First-principles data

At the rev-vdW-DF2 level, the band of the bend of OH bonded to C and Hf (mixed with the wag of CH2 bonded to C and O; twist of CH2 bonded to C and O; the higher in wavenumber of 2 such; one mode per cell) at the reacting site after the step O-HfCl3* + glycol → O-HfCl2(OCH2CH2OH)* + HCl (earlier: HfCl4 binds at O-H and loses Cl as HCl) on SiO2(101) (α-cristobalite, 4.9 single silanols/nm²) (1.6 nm² cell) (remark: such values missed their lab check in r2SCAN+rVV10; the product may have lower forms) shows a ν̃_harm of 1156 cm-1.